* Rb2SeCl4I2 (I4/m, No. 87): DFT-PBEsol elastic stiffness coefficient c33 9.87 GPa, elastic stiffness coefficient c44 1.35 GPa, Poisson's ratio νH in the Hill approximation 0.380